Computed values

Q: What does hybrid DFT (HSE06) give for an O vacancy near the interface of amorphous HfO2 on amorphous In2O3 (5.4 Å into the amorphous HfO2 from interface 1, at a site bonded to 2 Hf) (remark: one site in one model; shallow levels aren't counted; a nearby site is lower; a lower state of another sort isn't counted; a lower structure may be missing)?
A: The stable charge across the gap of amorphous In2O3 is 2 e.